First-principles data

Q: What does PBE+D3(BJ) give for InAlN2 (space group P3m1) (at 6 GPa)?
A: The average volume per atom is 12.6 Å³ per atom.

Q: What does PBE0@PBE give for hexagonal Zn3LuPAs2 (space group P-6m2, No. 187) (+1% uniaxial strain along [0001])?
A: The calculated minimum direct band gap is 2.389 eV.

Q: What does PBE give for Ag4SbAs (space group P4mm) (+1.5% uniaxial strain along [100])?
A: The average volume per atom is 20.5 Å³ per atom.

Q: What does PBEsol give for an atomically thin sheet of PbSe (-1% uniaxial strain in its plane, at right angles to a shortest lattice vector) (remark: without LO-TO splitting)?
A: The maximum zone-center phonon frequency (no LO-TO splitting) is 170 cm^-1.

Q: What does LDA give for orthorhombic NbTiHf2N4 (space group Cmmm, No. 65) (+1% biaxial strain in the (001) plane)?
A: The DOS within ~0.2 eV of EF is 0.404 states/eV per atom.

Q: What does LDA give for monoclinic Al2Ni3Ti3 (space group Pm, No. 6) (+2% biaxial strain in the (001) plane, other dimensions held)?
A: The DOS within ~0.2 eV of EF is 0.923 states/eV per atom.

Task: estimate the PBE result for orthorhombic MoTa (space group Cmmm, No. 65) (-0.8% biaxial strain in the (001) plane).
Answer: largest Mo–ligand distance in the first coordination shell 2.817 angstrom and strain along the (001) plane normal 0.816 %

Q: What does WC give for an atomically thin sheet of Sn2CO2 (+3% biaxial strain in its plane) (remark: without LO-TO splitting)?
A: The maximum zone-center phonon frequency (no LO-TO splitting) is 643 cm^-1.